Calculated properties

When orthorhombic CeBaRb2S4 [Imma] is calculated with r2SCAN+rVV10, the VBM-referenced center of mass of the occupied Ce 4f partial DOS is -0.68 eV, the number of 3p electrons per sulfur atom in filled states is 5.0 and the VBM-referenced center of mass of the occupied S 3p partial DOS is -1.12 eV.
When monoclinic BePaBaAs3 [P2_1/m] is calculated with r2SCAN+rVV10, the VBM-referenced center of mass of the occupied As 4s partial DOS is -9.74 eV, the number of 4p electrons per arsenic atom in filled states is 3.8 and the VBM-referenced center of mass of the occupied As 4p partial DOS is -1.75 eV.